Calculated properties

1. delta-InNi (space group Pm-3m): r2SCAN electron-phonon coupling strength 0.36, percentage of the electron-phonon coupling constant λ from the three lowest branches 81 %, superconducting T_c 0.00 K, superconducting critical temperature T_c (anisotropic calculation) 0.43 K, phonon-enhanced Sommerfeld coefficient 2.7 mJ/(K² mol of formula units), spin-summed density of states at the Fermi energy 0.43 per eV per atom
2. MgCu2-type Pt₂Ba: PBEsol with spin–orbit coupling electron-phonon coupling strength 0.34, percentage of the electron-phonon coupling constant λ from the three lowest branches 30 %, superconducting T_c 0.00 K, superconducting critical temperature T_c (anisotropic calculation) 0.11 K, phonon-enhanced Sommerfeld coefficient 4.8 mJ/(K² mol of formula units), spin-summed density of states at the Fermi energy 0.51 per eV per atom